{"compound": "SbAsTe3", "space_group": "C2/m", "method": "r²SCAN+rVV10", "formation enthalpy [eV atom⁻¹]": -0.05}
{"compound": "KSrLa3Te10", "space_group": "I4mm", "method": "r²SCAN, for the best-conducting or the mean polarisation", "remark": "above a zero of ε1 at 2.32 eV that is too damped to count", "first plasmon energy Ep (best-conducting or mean polarisation) [eV]": 14.86}
{"compound": "BePt4S5", "space_group": "I-4m2", "method": "DFT-r2SCAN", "average sound velocity vm [km s⁻¹]": 2.30, "maximum sound velocity over all directions [km s⁻¹]": 5.48, "minimum sound velocity over all directions [km s⁻¹]": 1.46, "longitudinal acoustic impedance of the polycrystalline aggregate [MRayl]": 40.3, "minimum lattice thermal conductivity at room temperature (Cahill model) [W/(m K)]": 0.66}
{"compound": "Rb3NaEr2(IO3)F9", "space_group": "R3m", "method": "DFT-r2SCAN", "volume [Å^3/atom]": 17.7}